PBE gives ordered HfGe0.5Si0.5O4 [C2] (remark: doubtful: it includes the strain energy of another functional's geometry) a formation energy of -2.66 eV/atom. MACE-MPA-0 (machine-learned potential) predicts that GaLiO2 [Fd-3m] has a formation energy of -2.11 eV/atom.